Calculated properties

Calculations on trigonal Pb3HgS2Te2 (P3m1, trigonal) with r²SCAN yield a cell volume per atom of 37.1 Å^3/atom.
With HISS, we obtain for tetragonal Rb2GaF5 (P4/mmm, tetragonal) a lowest zone-center optical phonon frequency (negative if imaginary) of 59.31 cm-1.
With LDA, we obtain for tetragonal CdSiBi2 (I-42d, tetragonal) (+1% [100] uniaxial strain) a total energy per atom referenced to zero strain of 0.362 meV per atom and a tension-positive uniaxial stress of 0.374 GPa.
Calculations on cubic Li3Ga (Fm-3m, cubic) ((110) in-plane biaxial strain of -3.6%) with PBEsol yield a density of states N(E) averaged over approximately E_F ± 0.2 eV of 0.376 states/eV per atom, a ⟨v_F⟩ of 8.293 10⁵ m/s, a total energy per atom referenced to zero strain of 9.454 meV per atom and a mean biaxial stress (tension positive) of -2.978 GPa.
With LDA, we obtain for tetragonal NiCuIn4 (P4/mmm, tetragonal) (remark: doubtful: it includes the strain energy of another functional's geometry) a formation energy of -0.11 eV atom⁻¹.
With r²SCAN, we obtain for trigonal Ca2CdTe3 (P-3m1, trigonal) an orientationally averaged effective hole mass (harmonic average) of 0.442 mₑ.
Calculations on monoclinic Sr2ZnGe3 (Cm, monoclinic) with PET-OMat-S (machine-learned potential) (remark: without LO-TO splitting) yield a highest-frequency Γ mode without LO–TO splitting of 202 cm-1.
With r²SCAN, we obtain for beta-GaN ((110) in-plane biaxial strain of +1%) a lowest zone-center optical phonon frequency (negative if imaginary) of 530.8 cm-1, an average lattice thermal conductivity at 300 K of 190.4 W/(m·K) and an average κ_L at 300 K (isotopically pure) of 269.3 W/(m·K). In experiments on unstrained GaN (phase not stated), the thermal conductivity is 2.3 W/(cm K) (single crystal, 298 K, freestanding, 200 um thick, steady-state four-probe).
With PBEsol, we obtain for monoclinic MgCdZnTe2Se (C2, monoclinic) a cell volume per atom of 29.5 Å^3/atom.
With HSE06, we obtain for zinc-blende CdS (+1.5% shear, axes [110] and [001]) a theoretical E_g of 2.10 eV. Experiment gives unstrained CdS (sphalerite, F-43m) a band gap of 2.42 eV (298 K).
With PET-OMAD-S (machine-learned potential), we obtain for monoclinic In2GaAlAs4 (Cm, monoclinic) a cell volume per atom of 25.5 Å^3/atom.
Calculations on monoclinic CaCu2Sn2 (C2/m, monoclinic) with MACE-MPA-0 (machine-learned potential) yield a lowest zone-center optical phonon frequency (negative if imaginary) of 81.41 cm-1.
Calculations on rhombohedral NaLu2NbO6 (R3, rhombohedral) with SOGGA (remark: doubtful: it includes the strain energy of another functional's geometry) yield a formation energy of -3.01 eV atom⁻¹.
With LDA, we obtain for tetragonal Ir2PdGa (P4/mmm, tetragonal) a density of states N(E) averaged over approximately E_F ± 0.2 eV of 0.749 states/eV per atom and a ⟨v_F⟩ of 3.656 10⁵ m/s.
Calculations on rhombohedral RbBaSrTlI6 (R3, rhombohedral) with PBEsol yield a formation energy of -1.63 eV atom⁻¹.
With PBEsol, we obtain for ScGaO3 (R-3c) a cell volume per atom of 10.3 Å^3/atom.
With PBEsol, we obtain for Hf2PdN (R3m) a lowest zone-center optical phonon frequency (negative if imaginary) of 82.14 cm-1, a ρ_ab (phonon-limited, 300 K) of 33.37 uOhm cm, a ρ_c (phonon-limited, 300 K) of 181.5 uOhm cm, an electron-phonon coupling parameter of 0.436 and a mean free path of electrons at 300 K of 3.832 nm.
With HSE06, we obtain for La2Co2AlSi (P4mm) a theoretical E_g of 0.00 eV.
Calculations on rhombohedral In4AlNSb4 (R3m, rhombohedral) with PBEsol yield a cell volume per atom of 29.6 Å^3/atom.
Calculations on tetragonal MgNb2Ni3 (P4/mmm, tetragonal) ((001)-plane biaxial strain: +1.6%, cell clamped out of plane) with HSEsol yield a lowest zone-center optical phonon frequency (negative if imaginary) of 92.45 cm-1.
With MACE-MPA-0 (machine-learned potential), we obtain for ZnIn2SnP4 (I-42m) a bulk modulus K of 68 GPa.
With AM05, we obtain for tetragonal MgScGe2 (P4/mmm, tetragonal) a cell volume per atom of 18.3 Å^3/atom.
With PBEsol, we obtain for tetragonal Ti2AgZn (I4/mmm, tetragonal) a density of states N(E) averaged over approximately E_F ± 0.2 eV of 1.168 states/eV per atom, a ⟨v_F⟩ of 3.661 10⁵ m/s, a c11 of 154.0 GPa, a c12 of 99.81 GPa, a c13 of 107.6 GPa and a c33 of 185.8 GPa.
Calculations on Ta3Ru2In3 (P-62m) with PBEsol yield a c33 of 315.8 GPa, a c44 of 86.20 GPa, a Poisson's ratio (Hill) of 0.306, a polycrystalline longitudinal elastic wave velocity v_l of 4.745 km s⁻¹, a transverse elastic wave velocity in the polycrystal of 2.507 km s⁻¹ and an elastic Debye temperature θ_D of 319.4 K.